Computed values

Sn4GeS5Se5, 2D form by HSE06 (remark: doubtful) → IP 6.87 eV
BeZn4Se3Te2(100) in Imm2, 8.1 Å thick by r2SCAN → IP 5.55 eV
Mg3V2O8 (magnesium orthovanadate) in R-3m, (0001)-oriented surface, 13.7 Å thick by LDA → IP 7.18 eV
Ga3B2NP4(11-20) in R3m, 6.9 Å thick by HISS+SOC → IP 5.98 eV
RaO (radium oxide) in Fm-3m, (110)-oriented surface, 10.0 Å thick by PBEsol → IP 2.40 eV
Mo2SSe2Te, neutral Se vacancy (site 1 of 2) in a sheet, 36 atoms/cell by r2SCAN (remark: doubtful) → IP 4.81 eV
Cs2IrCl4Br2(100) in I4/mmm, 11.1 Å thick by HSE06 → IP 7.09 eV
MnFe2F8(101) in I-42m, 4.3 Å thick by HISS (remark: not the ground state; doubtful: this k-mesh is coarse for a metal) → IP 9.72 eV
Hf2S3Se in Pm, 2D form, 2 ML by r2SCAN+D3(BJ) → IP 6.35 eV
CsF2 in I4/mmm, (001) surface, 14.2 Å film by HSE06 → IP 7.81 eV
LaCrOSe2 in C2/m, (010) surface, 5.8 Å film by HSE06 → IP 4.04 eV
Cs2RbAsF6(110) in Fm-3m, 10.0 Å thick by r2SCAN+rVV10 → IP 5.16 eV